DFT results

Compound & System & Functional & Remark & Result \\
\hline
polar orthorhombic (Pca21) Hf0.5Zr0.5O2 with uncompensated vacancies on 3.12% of the O sites & (001) film at -2% biaxial strain, one quasi-random Hf16Zr16O62 cell, uniform polarization reversal with oxygen crossing the cation planes, through Pbcm & r2SCAN+rVV10 & - & volume per cation site (at the transition state) 31.97 Å³; calculated band gap (at the transition state) 2.08 eV \\
wurtzite AlN with Zn on 16.7% of the cation sites and Ti on 16.7% of the cation sites & (0001) film at -1% biaxial strain, one quasi-random Al32Zn8Ti8N48 cell, uniform polarization reversal through the layered hexagonal structure & r2SCAN+rVV10 & - & volume per cation site (at the transition state) 19.41 Å³; c/a ratio (at the transition state) 1.459; calculated band gap (at the transition state) 0.66 eV \\
zinc-blende-type GaN alloyed with Li and Si at cation fractions of 12.5% and 25%, respectively & fully relaxed, single Ga$_{30}$Si$_{12}$Li$_6$N$_{48}$ SQS & r2SCAN+rVV10 & - & volume per cation site 21.31 Å³ \\
vacancy-compensated La-doped Pca2₁ HfO$_2$, La on 6.25% of cation sites and vacancies on 1.56% of O sites & film orientation (111), biaxial strain 0%, one Hf$_{30}$La$_2$O$_{63}$ SQS, switching path: uniform, via tetragonal & r2SCAN+rVV10 & the tetragonal structure is distorted & volume per cation site (at the transition state) 33.93 Å³; calculated band gap (at the transition state) 4.69 eV \\
vacancy-compensated Ba-doped Pca2₁ ZrO$_2$, Ba on 6.25% of cation sites and vacancies on 3.12% of O sites & ε$_{xx}$ = ε$_{yy}$ = +2% referred to the polar phase's (001) plane, this phase's own lowest-energy orientation, one SQS realization, Zr$_{30}$Ba$_2$O$_{62}$ & r2SCAN+rVV10 & - & volume per cation site 35.05 Å³; mean in-plane stress (positive if tensile) 3.6 GPa \\
wurtzite GaN co-doped with Ca (4.17% of cation sites) and Ge (4.17% of cation sites) & zero stress, single Ga$_{44}$Ca$_2$Ge$_2$N$_{48}$ SQS, homogeneous polarization switching via the nonpolar h-BN-like phase & r2SCAN+rVV10 & - & volume per cation site (at the transition state) 22.47 Å³; c/a ratio (at the transition state) 1.403; calculated band gap (at the transition state) 1.72 eV \\
layered hexagonal AlN co-doped with 16.7 cat% Mg and 16.7 cat% Hf, held flat & ε$_{xx}$ = ε$_{yy}$ = -3% referred to the wurtzite phase's (0001) plane, one SQS realization, Al$_{32}$Mg$_8$Hf$_8$N$_{48}$ & r2SCAN+rVV10 & - & volume per cation site 20.08 Å³; c/a ratio 1.500; mean in-plane stress (positive if tensile) -45.2 GPa \\
HfO$_2$:(Y,H) in the polar Pca2₁ phase, 3.12% cation-site Y and 1.56% anion-site H & fully relaxed, single Hf$_{31}$YO$_{63}$H SQS & r2SCAN+rVV10 & - & volume per cation site 33.24 Å³; mean polar displacement of the anions from their fluorite sites 0.283 Å \\
wurtzite GaN with Be on 4.17% of the cation sites and Zr on 4.17% of the cation sites & stress-free, one quasi-random Ga44Be2Zr2N48 cell, lowest unconstrained path found for polarization reversal in 48 formula units & r2SCAN+rVV10 & - & volume per cation site (at the transition state) 23.17 Å³; c/a ratio (at the transition state) 1.637; calculated band gap (at the transition state) 2.27 eV \\
antipolar orthorhombic (Pbca) Hf0.5Zr0.5O2 with Se on 3.12% of the anion sites & fully relaxed, single Hf$_{16}$Zr$_{16}$O$_{62}$Se$_2$ SQS & r2SCAN+rVV10 & - & volume per cation site 34.06 Å³ \\
Zn$_{0.67}$Mg$_{0.33}$O in the NaCl (B1) structure containing 16.7% strontium on the metal sites & fully relaxed, single Zn$_{24}$Mg$_{16}$Sr$_8$O$_{48}$ SQS & r2SCAN+rVV10 & - & volume per cation site 21.87 Å³ \\
wurtzite Al0.67Sc0.33N with Ca on 8.33% of the cation sites and Ti on 8.33% of the cation sites & stress-free, one quasi-random Al24Sc16Ti4Ca4N48 cell, uniform polarization reversal through the layered hexagonal structure & r2SCAN+rVV10 & - & volume per cation site (at the transition state) 23.28 Å³; c/a ratio (at the transition state) 1.275; calculated band gap (at the transition state) 1.22 eV \\
vacancy-compensated Tb-doped Pca2₁ HfO$_2$, Tb on 6.25% of cation sites and vacancies on 1.56% of O sites & cell relaxed to zero stress, single Hf$_{30}$Tb$_2$O$_{63}$ SQS, all units switched together via the tetragonal structure & r2SCAN+rVV10 & the tetragonal structure is distorted; 4f levels left out & volume per cation site (at the transition state) 33.58 Å³; calculated band gap (at the transition state) 4.31 eV \\
Hf$_{0.5}$Zr$_{0.5}$O$_2$:N in the monoclinic P21/c phase, N on 3.12% of the anion sublattice, compensating V_O on 1.56% of sites & ε$_{xx}$ = ε$_{yy}$ = 0% referred to the polar phase's (111) plane, this phase's own lowest-energy orientation, one SQS realization, Hf$_{16}$Zr$_{16}$O$_{61}$N$_2$ & r2SCAN+rVV10 & the monoclinic phase is strongly distorted & volume per cation site 35.31 Å³; mean in-plane stress (positive if tensile) 3.4 GPa \\
wurtzite GaN co-doped with Mg (12.5% of cation sites) and Mo (4.17% of cation sites) & zero external stress, single Ga$_{40}$Mg$_6$Mo$_2$N$_{48}$ SQS cell, lowest-lying free (unconstrained) switching path found, 48-f.u. cell & r2SCAN+rVV10 & - & volume per cation site (at the transition state) 23.69 Å³; c/a ratio (at the transition state) 1.629; calculated band gap (at the transition state) 1.11 eV \\
wurtzite-type Al$_{0.75}$Sc$_{0.25}$N containing O at 6.25% of anion sites and charge-balancing cation vacancies at 2.08% of cation sites & (0001) film biaxially strained by +2%, one Al$_{35}$Sc$_{12}$N$_{45}$O$_3$ SQS, P reversal in 48 f.u., lowest path found, path unconstrained & r2SCAN+rVV10 & - & volume per cation site (at the transition state) 22.81 Å³; c/a ratio (at the transition state) 1.485; calculated band gap (at the transition state) 3.30 eV \\
wurtzite AlN co-doped with Mg (8.33% of cation sites) and Si (8.33% of cation sites) & (0001) film biaxially strained by 0%, one Al$_{40}$Mg$_4$Si$_4$N$_{48}$ SQS, P reversal in 48 f.u., lowest path found, path unconstrained & r2SCAN+rVV10 & - & volume per cation site (at the transition state) 21.17 Å³; c/a ratio (at the transition state) 1.626; calculated band gap (at the transition state) 3.85 eV \\
Hf-doped layered hexagonal ZnO with charge-compensating cation vacancies (Hf on 2.08%, vacancies on 2.08% of cation sites), layers held flat & fully relaxed, single Zn$_{46}$HfO$_{48}$ SQS & r2SCAN+rVV10 & - & volume per cation site 22.57 Å³; c/a ratio 1.318 \\
layered h-AlN (constrained flat) with 12.5 cat.% Ca and charge-compensating nitrogen vacancies (4.17% of N sites) & fully relaxed, single Al$_{42}$Ca$_6$N$_{46}$ SQS & r2SCAN+rVV10 & - & volume per cation site 20.81 Å³; c/a ratio 1.274 \\
Y-doped layered hexagonal AlN (33.3% of cation sites, layers held flat) & ε$_{xx}$ = ε$_{yy}$ = -3% referred to the wurtzite phase's (0001) plane, one SQS realization, Al$_{32}$Y$_{16}$N$_{48}$ & r2SCAN+rVV10 & - & volume per cation site 26.01 Å³; c/a ratio 1.757; mean in-plane stress (positive if tensile) -11.6 GPa \\
La,Ta-codoped polar orthorhombic Hf$_{0.5}$Zr$_{0.5}$O$_2$ (Pca2₁) with 6.25% La and 6.25% Ta on the cation sites & (001) film biaxially strained by -2%, one Hf$_{14}$Zr$_{14}$La$_2$Ta$_2$O$_{64}$ SQS, P reversal in 32 f.u., lowest path found, path unconstrained & r2SCAN+rVV10 & - & volume per cation site (at the transition state) 33.24 Å³; calculated band gap (at the transition state) 4.28 eV \\
vacancy-compensated Sr-doped Pca2₁ HfO$_2$, Sr on 6.25% of cation sites and vacancies on 3.12% of O sites & (111) film, 0% biaxial strain, Hf$_{30}$Sr$_2$O$_{62}$ SQS cell, homogeneous polarization switching via Pbcm with O crossing the cation planes & r2SCAN+rVV10 & - & volume per cation site (at the transition state) 33.28 Å³; calculated band gap (at the transition state) 3.95 eV \\
antipolar orthorhombic (Pbca) Hf0.5Zr0.5O2 with Tm on 12.5% of the cation sites and compensating vacancies on 3.12% of the O sites & stress-free, one quasi-random Hf14Zr14Tm4O62 cell & r2SCAN+rVV10 & - & volume per cation site 33.97 Å³ \\
t-phase ZrO$_2$ (space group P42/nmc) with 3.12 cation% Si and 3.12 cation% Ti & fully relaxed, single Zr$_{30}$SiTiO$_{64}$ SQS & r2SCAN+rVV10 & - & volume per cation site 33.47 Å³ \\